{"compound": "Li2AgIn", "space_group": "F-43m", "system": "(110) surface, 6.9 Å film", "method": "DFT (r2SCAN)", "average DOS within approximately ±0.2 eV of the Fermi level [states/eV per atom]": 0.412}